First-principles data

Compound & Symmetry & Case & Theory & Remark & Result \\
\hline
orthorhombic cobalt gallium sulfide CoGaS & Pmn2$_{1}$ & - & PET-OMat-S (machine-learned potential) & without LO-TO splitting & highest optical phonon frequency at Γ 404 cm⁻¹ \\
cubic intermetallic BaAgZn$_{2}$ & Fm-3m & - & LDA & - & DOS near E$_{F}$ (about ±0.2 eV) 0.838 states/eV per atom; mean carrier speed at the Fermi energy 4.334 10⁵ m/s \\
LaCu2B2C & I4/mmm & - & HSE06 & - & calculated VBM–CBM gap 0.00 eV \\
BiNO2F6 & Cmmm & at 3 GPa & rVV10 & doubtful: it relaxed to a cell whose proportions differ from the given one's by over 8% & volume 12.8 Å^3/atom \\